ScAl3SiC4 (space group P3m1), (0001) surface | DFT (r2SCAN) (remark: may be polar) | surface energy 1.43 J/m2